First-principles data

formula & case & functional & remark & result \\
\hline
hydroxylated α-Al2O3(0001), with 15.3 bridging OH per nm² & band of the O-H stretch of weakly hydrogen-bonded OH bonded to two Al (mixed with the O-H stretch of OH bonded to two Al; one mode per cell) at the reacting site after the step O-H* + SiH2Cl2 → O-SiH2Cl* + HCl, 1.4 nm² cell & rev-vdW-DF2 & such values missed their lab check in r2SCAN+rVV10; the product may have lower forms & harmonic vibrational frequency 3660 cm⁻¹ \\
GeH$_4$(ads) on β-Si$_3$N$_4$(0001), surface termination 6.0 OH/nm² + 6.0 NH/nm² & molecular adsorption, coverage 0.67 nm⁻² & r2SCAN+rVV10 & the surface is metastable, as it has a lower form & total Bader charge summed over the adsorbate atoms, net of nuclear charge 0.03 e; ΔE$_{vac}$ on adsorption -0.11 eV \\
Fe_6 on clean Ti-terminated TiN(111) & most stable structure that is 3D or stands on the surface & PBEsol & the slab's magnetism may be an artefact & minimum Fe–Fe distance within the cluster 2.23 Å; nearest-neighbor distance to a surface Ti atom 2.44 Å; cluster charge by Bader (QTAIM) partitioning -2.65 e; net spin magnetization of the cluster by Hirshfeld partitioning 15.0 Bohr magnetons; cluster–support adhesion energy, E$_{adh}$ (gas-phase cluster fixed in the adsorbed geometry as reference, positive for binding) 14.12 eV \\
polar orthorhombic (Pca21) Hf0.5Zr0.5O2 & (011) film at 0% biaxial strain, one quasi-random Hf16Zr16O64 cell & HSE06 on r2SCAN+rVV10 geometries & not checked against measurements & calculated E$_g$ 5.72 eV \\